r²SCAN run on MgZrAl2 (P4/mmm) finished: mean atomic volume = 18.3 Å³ per atom
PBE-D3(BJ) run on zeolitic GeO₂ (IZA code STF) under 8 bar at 395 K finished: E − E_quartz = 14.9 kJ/mol per T
HSE06 run on Ge2 Mg1 Na4 Se6 (C2, monoclinic) finished: calculated band gap = 3.07 eV [lab value: band gap 2.53 eV]
PET-MAD corrected by r²SCAN, by classical dynamics run on Cu1 Nb2 P1 S2 (P6₃mc, hexagonal), element: Cu, temperature: 600, vacancies: 0 finished: Cu diffusion activation energy Ea (pristine crystal, MD with a DFT-corrected MLIP) = 0.26 eV
HSE (33% exact exchange) run on GaN doped to 10^15.5 cm⁻³ with magnesium, grown at 800 °C in 10^0 bar of hydrogen with the anion chemical potential a fraction 1 of the way from the anion-poor to the anion-rich limit, and subsequently annealed at 800 °C (remark: hydrogen from H2 or its compound with the anion, whichever gives it the lower chemical potential) finished: acceptor level EA = 0.461 eV
r²SCAN run on Heusler LuAu₂In, (111) face finished: surface energy = 1.07 J m⁻²
r²SCAN run on N2 Si2 Th1 (P3̄m1, trigonal), (011̄1) face finished: vacuum work function = 3.08 eV
r²SCAN run on 4H polytype of SiC containing 10^18.4 Al dopant atoms/cm³ after growth at 1650 °C in a 10^−1 bar hydrogen ambient with anion share 1 (remark: hydrogen from H2 or its compound with the anion, whichever gives it the lower chemical potential) finished: log10 of the hole concentration in cm⁻³ = 17.75, log10(compensating charge concentration [cm^-3]) = 12.14, dopant chemical potential relative to saturation = -1.22 eV
r²SCAN run on Pt6Tl4P (P-6m2) finished: density = 14.89 g cm⁻³, energy of cohesion = 4.38 eV per atom, density of states at the Fermi energy = 0.221 per eV per atom
r²SCAN run on Rb₄ZrO₄ (rubidium zirconium oxide) (P4̄2₁c, tetragonal) finished: heat of formation = -2.17 eV per atom
r²SCAN run on Ni3Cu2Be5Ga2 (I4mm) finished: heat of formation = -0.26 eV per atom
r²SCAN+rVV10 run on Lu2HgS4 (Fd-3m), (100) surface, another cut (remark: may be polar) finished: surface energy = 0.81 J m⁻²